Simulation summary

Q: What does r2SCAN give for an O atom (bonded to 3 In and 1 Zn; 3.90 Å from the defect) at interstitial H (charge +1; as a hydroxyl; nearest metals Zn at 2.6 Å, Zn at 2.6 Å, Zn at 2.7 Å, In at 2.9 Å and Ga at 3.1 Å) in a-InGaZnO4 obtained at a quenching rate of 270 K ps⁻¹ (remark: not checked against measurements; a learned potential made the glass; without the cell's charged background, about 0.2 eV higher per unit of positive charge; with the core hole its sign may differ)?
A: The initial-state O 1s binding-energy shift (relative to its element's mean in the defect-free film) is 0.20 eV and the initial-state O 1s binding-energy shift (relative to the same atom without the defect) is 0.13 eV.